Computed values

compound	symmetry	theory	GeP–SnP mixing energy (R-3m endmembers as reference) [meV atom⁻¹]
ordered Sn0.75Ge0.25P	C2/m	rev-vdW-DF2	16.26